Simulation summary

crystal; system; method; total spin population on the C atoms [electrons]; total spin population on the Cu atoms [electrons]; total spin population on the Si atoms [electrons]
4H-carborundum; Cu_Si, 4H polytype, Si(h) site, q = 0, S = 3/2, ~C_3v; r2SCAN on HSE06 geometries; 2.14; 0.70; 0.17